Computed values

| compound | space group | case | method | result |
|---|---|---|---|---|
| SrScZrPt2 | I-4m2 | - | DFT (r2SCAN) | absolute value of eQV_zz/h at the scandium nucleus 20.3 MHz; Sc NQR frequency ν_NQR (highest line) 4.35 MHz; Zr-site V_zz 7.44 ×10²¹ V/m²; Zr-site field-gradient asymmetry parameter 0.00; absolute value of eQV_zz/h at the zirconium nucleus 31.7 MHz; Zr NQR frequency ν_NQR (highest line) 9.50 MHz |
| O10 Pb1 S3 | #60 | - | r²SCAN shifted to the HSE06 gap with spin–orbit coupling | direct optical absorption onset E_onset at 1 μm⁻¹ 5.91 eV; calculated absorption onset relative to the band gap 0.03 eV; direct optical absorption onset E_onset at 10 μm⁻¹ 5.96 eV; absorption coefficient at 589 nm from direct transitions 0.00 per μm; η_max of an ideal 0.5 μm thick solar cell (direct transitions only) 0.0 % |
| Ba2Au2Al | C2/m | - | DFT (r2SCAN) | plasma frequency 2.52 eV; √⟨v_F²⟩ 3.54 ×10⁵ m/s; bulk resistivity × electron mean free path 30.5 ×10⁻¹⁶ Ω m²; minimum plasma frequency 1.62 eV; largest principal value of ω_p 2.96 eV; ρλ product along the best axis 24.4 ×10⁻¹⁶ Ω m² |
| Al2 Mg1 Pt2 Y1 | #164 | - | DFT (r2SCAN) | real part of the dielectric constant at a wavelength of 633 nm -6.0; imaginary part of the relative permittivity at 633 nm 11 |
| Ga1 Mg1 Sr1 Zn2 | #44 | - | DFT (r2SCAN) | plasma frequency 5.45 eV; √⟨v_F²⟩ 6.90 ×10⁵ m/s; bulk resistivity × electron mean free path 12.2 ×10⁻¹⁶ Ω m²; minimum plasma frequency 5.02 eV; largest principal value of ω_p 6.03 eV; ρλ product along the best axis 11.7 ×10⁻¹⁶ Ω m² |
| Br2 Er1 Se2 Tb1 | #25 | - | r²SCAN+rVV10 | a-axis hole effective mass 0.44 m_0; hole effective mass along the b axis 0.62 m_0 |
| Ba2 Ir1 Rh1 Sn4 | #38 | Sn-119 Mossbauer data | DFT (r2SCAN) | mean IS (vs. CaSnO₃ or SnO₂) 1.92 mm/s |
| Pd5AuGa6 | Cmmm | - | DFT (r2SCAN) | Ga 4p electron count per atom (filled states) 2.1; barycentre of the filled part of the Ga 4p band referenced to the Fermi energy -4.40 eV |
| CuMg30MnO32 | P4/mmm | - | r²SCAN+U | hydrostatic pressure coefficient of the energy gap -6.3 meV/GPa; calculated band gap volume deformation potential 1.05 eV; slope of ln(magnetic moment) vs. ln(volume) 0.21; B 167 GPa |
| Ag3 Hf2 Pt1 | #99 | - | DFT (r2SCAN) | net spin moment 0.00 Bohr magnetons per atom |
| Li3VF6 | Pna21 | - | r²SCAN+U | energy offset ΔE to the next same-spin valence band 0.00 eV |
| Ca2 O7 S2 | #2 | - | hybrid DFT (HSE06) | calculated band gap 6.37 eV |